First-principles data

Crystal  Symmetry  System  Theory  Near-Fermi-level density of states (DOS, window half-width ≈ 0.4 eV) [states/eV per atom]  Spin polarization near E_F [%]  net magnetic moment of the simulation cell (spin only) [Bohr magnetons]  max. atomic spin moment m_s [Bohr magnetons]
MoVSe2Te2  P3m1  W substituting for Mo, 1 in 4  r2SCAN+rVV10  0.228  13.76  3.959  1.125